Simulation summary

[RPBE] CaCu₄In in F-43m, #216 (remark: not checked against measurements): square of the Drude plasma energy, (ħω_p)² = 26.0 eV²